DFT results

MoOCl4(ads) → MoCl4(ads) + O(ads) on Mo(110) at an O precoverage of 10.7 nm⁻², slab cell with a surface area of 1.12 nm² by harmonic transition-state theory on r²SCAN+rVV10//rev-vdW-DF2 (remark: the same calculation in rev-vdW-DF2 missed its lab check on clean surfaces' barriers; the layer has a lower arrangement that the search missed; the barrier may be far too high, as the path may not begin at the reactant's lowest pose; the layer rearranges into a higher form than its reference, and a lower one may exist; may be too fast, as any rise to the separated fragments isn't counted) => log10 of the reaction probability per collision from the gas (300 °C, if the layer doesn't block it) 0.0
reaction Ru(C6H6)(chd)* → Ru(chd)* + C6H6* on Ru(0001) precovered with 7.5 H per nm², 1.59 nm² cell, chd: 1,3-cyclohexadiene by harmonic transition-state theory on rev-vdW-DF2 (remark: this method missed its lab check on clean surfaces' barriers; the path may rise further; any barrier to entering the layer is left out; only an estimate, as no saddle converged; may be too fast, as any rise to the separated fragments isn't counted) => log10 of the reaction probability per collision from the gas (300 °C, if the layer doesn't block it) -0.1